DFT results

compound	symmetry	case	theory	remark	hole mass (harmonic mean over directions) [m_e]
WGeO₄	Pnna	(010) biaxial strain, ε = -1%	DFT-PBE	doubtful	2.964
Sr2HfTiO6	Amm2	+2.4% uniaxial strain along [100]	DFT-PBEsol	doubtful	1.471